{"compound": "germanium-I", "system": "point defect Co_Ge, at the measured lattice, charge -1, spin 1, about C3v symmetry, nucleus: Ge with 1 Co at 2.36 Å and 3 Ge at 2.43 to 2.47 Å, 2.36 Å from the atom with the most spin, mean of 3 alike", "method": "DD-PBE0 on HSE06 geometries", "remark": "a mean over unlike nuclei or directions; sensitive to the k-mesh; the isotropic part lacks core polarization", "a_iso(⁷³Ge) [MHz]": -16.2, "uniaxial part (A∥ − A_iso)/2 of the Ge-73 hyperfine tensor [MHz]": -0.37}
{"compound": "rutile germanium dioxide", "system": "Si_Ge–Ga_Ge center, charge 0, spin 1/2, about Cs symmetry, nucleus: Ge with 6 O at 1.83 to 2.05 Å, 2.05 Å from the atom with the most spin", "method": "DD-PBE0 on HSE06 geometries", "remark": "the isotropic part lacks core polarization", "a_iso(⁷³Ge) [MHz]": 4.25, "uniaxial part (A∥ − A_iso)/2 of the Ge-73 hyperfine tensor [MHz]": 0.16}